Calculated properties

When monoclinic IrRhSi2 [P2_1/m] (-0.5% biaxial strain in the (010) plane) is calculated with optB88-vdW (remark: doubtful: the average over energy may be far from the value at the Fermi level itself, and can even change the other way), the average DOS within approximately ±0.2 eV of the Fermi level is 0.361 states/eV per atom.

We ran MS-PBEl on Rh3MnAs4 [Pm] and found that its average DOS within approximately ±0.2 eV of the Fermi level is 0.451 states/eV per atom, its spin polarization near the Fermi level is -10.03 % and its largest atomic spin magnetic moment is 2.453 μ_B.

We ran optB88-vdW on LaFeCuAl5 [Imm2] (+6.75% shear strain between [001] and [010]) and found that its average DOS within approximately ±0.2 eV of the Fermi level is 0.527 states/eV per atom, its E(ε) − E(0) is 12.10 meV/atom and its shear stress τ is 3.199 GPa.

When tetragonal Cu2AuGaSe4 [I-42m] (+1% biaxial strain in the (100) plane) is calculated with vdW-DF2 (remark: doubtful: the average over energy may be far from the value at the Fermi level itself, and can even change the other way), the average DOS within approximately ±0.2 eV of the Fermi level is 0.622 states/eV per atom.

We ran LDA on trigonal Pb2In2S3Po2 [P-3m1] (+2.4% biaxial strain in the (0001) plane) and found that its average DOS within approximately ±0.2 eV of the Fermi level is 0.062 states/eV per atom.

We ran r2SCAN on monoclinic Ba3Pd2P4 [C2/m] (remark: doubtful) and found that its average DOS within approximately ±0.2 eV of the Fermi level is 0.235 states/eV per atom.

We ran HISS+SOC on NbSnPtSe6 [R3] (on the lattice of NbSnPtS6) and found that its average DOS within approximately ±0.2 eV of the Fermi level is 0.338 states/eV per atom.

We ran PBEsol on La2ZnSi [P4/mmm] (remark: doubtful) and found that its average DOS within approximately ±0.2 eV of the Fermi level is 0.556 states/eV per atom.